Calculated properties

crystal; space group; method; remark; CBM effective mass [m_e]
K₂SiCl₆; Fm3̄m; r²SCAN+rVV10; -; 0.53
GaSnO3Cl; R-3; r²SCAN+rVV10; -; 0.47
NaLiTiF6; P312; r²SCAN+rVV10; or more; 50.00
SrTiTeO₆; P312; r²SCAN+rVV10; -; 0.93